Simulation summary

One CO molecule in amorphous TiSi2O6 (at one cell's lowest site, centred 3.06 Å from the nearest atom of the undisturbed glass, closest contact C to O 2.88 Å) was studied in r²SCAN+rVV10 (remark: not checked against measurements; a learned potential made the glass), where its solution energy (from the free gas, negative if bound) equals -0.33 eV and its zero-point correction to the solution energy equals 0.03 eV. Ca on Ru's site in Ru2Al3 (I4/mmm) (rich limits set by the pure elements or spontaneous vacancies, ignoring other compounds) was studied in DFT (r2SCAN) (remark: not checked against measurements), where its solution energy (Ru-rich, Ca from bulk Ca) equals 3.76 eV and its solution energy (Al-rich, Ca from bulk Ca) equals 1.84 eV. Within r²SCAN+rVV10 on r²SCAN geometries, an extra Rh atom in amorphous Si4O5N2 (charge -1, Fermi level at mid-gap, mean over cells' lowest sites) (remark: not checked against measurements; a learned potential made the glass) is found to have a solution energy (against bulk Rh) of 2.24 eV and a solution energy (against a free Rh atom) of -3.55 eV. Within PBEsol on rescaled r²SCAN geometries, the bound O–vacancy pair, with the vacancy on the Ti site, in TaTiN$_2$ (#141) (O next to 1 Ti and 2 Ta and 3 N, including the vacancy's formation, O taken from O2 gas, removed Ti referred to the pure element) (remark: not checked against measurements; the real crystal is probably full of vacancies, unlike this ideal one) is found to have a solution energy (without zero-point energy) of 2.23 eV and a solution energy (with zero-point energy from r2SCAN) of 2.30 eV. Ga replacing W (Ga$_\text{W}$) in W$_2$C (#162) was studied in DFT (r2SCAN) (remark: not checked against measurements), where its solution energy (against bulk Ga and bulk W) equals 1.62 eV. Within PBEsol on r²SCAN geometries, Nb on Hf's site in HfC (Fm-3m) (remark: not checked against measurements) is found to have a solution energy (against bulk Nb and bulk Hf) of 0.53 eV. Interstitial La in WN (Pm-3m) was studied in optB86b-vdW on r²SCAN geometries (remark: not checked against measurements; a lower resting form isn't counted), where its solution energy (against bulk La) equals 3.19 eV. an Ni atom inserted into amorphous GeSe (net charge +2, Fermi energy at midgap, cell average over ground-state sites) was studied in DFT (r2SCAN) (remark: not checked against measurements; a learned potential made the glass), where its solution energy (against bulk Ni) equals 0.13 eV and its solution energy (against a free Ni atom) equals -4.46 eV.